Computed values

| crystal | space group | functional | cell volume per atom [A^3/atom] |
|---|---|---|---|
| In2Ge2Te5 | P1 | r2SCAN+rVV10 | 32.0 |